Q: What does HSE06 give for a magnesium dopant on a lead site in tetragonal lead titanate in P4mm?
A: The d_min(Mg–O), q = 0 is 2.01 Å and the Mg dopant offset from the lattice site at q = 0 is 0.81 Å.

Q: What does r2SCAN give for Mg on Ti's site in tetragonal BaTiO3 in P4mm (remark: the perfect host is probably unstable at 0 K)?
A: The d_min(Mg–O), q = 0 is 1.95 Å, the Mg dopant offset from the lattice site at q = 0 is 0.42 Å, the d_min(Mg–O), q = -1 is 2.07 Å, the Mg dopant offset from the lattice site at q = -1 is 0.16 Å, the d_min(Mg–O), q = -2 is 2.07 Å and the Mg dopant offset from the lattice site at q = -2 is 0.09 Å.

Q: What does r2SCAN give for a magnesium interstitial defect in wurtzite beryllium oxide (remark: the guest may have taken a host atom's site; this charge state isn't settled)?
A: The d_min(Mg–O), q = -1 is 1.88 Å and the d_min(Mg–O), q = -2 is 1.88 Å.

Task: estimate the r2SCAN result for a magnesium interstitial defect in rhombohedral indium gallium zinc oxide in R3m.
Answer: d_min(Mg–O), q = +2 2.03 Å

Q: What does r2SCAN give for a magnesium interstitial defect in alpha-quartz germanium dioxide in P3_121?
A: The d_min(Mg–O), q = +2 is 2.02 Å and the d_min(Mg–O), q = 0 is 1.85 Å.

Q: What does HSE06 give for a magnesium interstitial defect in cubic yttrium oxide in Ia-3?
A: The d_min(Mg–O), q = +2 is 1.91 Å, the d_min(Mg–O), q = +1 is 1.89 Å and the d_min(Mg–O), q = 0 is 1.88 Å.

Q: What does HSE06 give for a magnesium dopant on an aluminum site in corundum (alumina)?
A: The d_min(Mg–O), q = +1 is 1.86 Å, the Mg dopant offset from the lattice site at q = +1 is 0.24 Å, the d_min(Mg–O), q = 0 is 1.90 Å and the Mg dopant offset from the lattice site at q = 0 is 0.14 Å.

Q: What does r2SCAN give for Mg on Zr's site in ZrO2 in Pca21 (remark: this charge state isn't settled)?
A: The d_min(Mg–O), q = +1 is 1.95 Å and the Mg dopant offset from the lattice site at q = +1 is 0.30 Å.

Task: estimate the HSE06 result for Mg on Ta's site in ferroelectric LiTaO3 in R3c (remark: this charge state isn't settled).
Answer: d_min(Mg–O), q = +3 1.89 Å, Mg dopant offset from the lattice site at q = +3 0.45 Å, d_min(Mg–O), q = +1 1.88 Å, Mg dopant offset from the lattice site at q = +1 0.55 Å, d_min(Mg–O), q = 0 1.92 Å and Mg dopant offset from the lattice site at q = 0 0.45 Å

Task: estimate the HSE06 result for Mg on Nb's site in B-Nb2O5 in C2/c (remark: this charge state isn't settled).
Answer: d_min(Mg–O), q = -1 1.95 Å, Mg dopant offset from the lattice site at q = -1 0.20 Å, d_min(Mg–O), q = -2 2.02 Å, Mg dopant offset from the lattice site at q = -2 0.18 Å, d_min(Mg–O), q = -3 1.99 Å and Mg dopant offset from the lattice site at q = -3 0.12 Å

Q: What does r2SCAN give for a magnesium dopant on a gallium site in monoclinic gallium oxide (on the 4i site with 6 O neighbours at a mean 2.00 Å)?
A: The d_min(Mg–O), q = 0 is 1.97 Å, the Mg dopant offset from the lattice site at q = 0 is 0.09 Å, the d_min(Mg–O), q = -1 is 1.99 Å and the Mg dopant offset from the lattice site at q = -1 is 0.01 Å.

Q: What does HSE06 give for a magnesium dopant on a hafnium site in tetragonal hafnium silicate in I4_1/amd (remark: this charge state isn't settled)?
A: The d_min(Mg–O), q = -2 is 2.12 Å and the Mg dopant offset from the lattice site at q = -2 is 0.00 Å.